compound & symmetry & system & functional & result \\
\hline
SrSnTi$_2$O$_6$ & Fm$\bar{3}$m & - & DFT (PBE) & lowest ω$_{opt}$(Γ) (< 0 if imaginary) -169.8 1/cm; ε$_∞$ (isotropic average) 7.860; directionally averaged long-wavelength refractive index 2.804; signed birefringence (n$_ε$ − n$_ω$) 0.000 \\
NbSSe & - & free-standing 2D crystal & DFT (PBE) & lowest ω$_{opt}$(Γ) (< 0 if imaginary) 152.2 1/cm \\